Calculated properties

[r2SCAN+U] BaPuCl4 in C2/c: mean Bader charge (Ba) = 1.63 e, mean Bader charge (Pu) = 1.50 e, mean Bader charge (Cl) = -0.78 e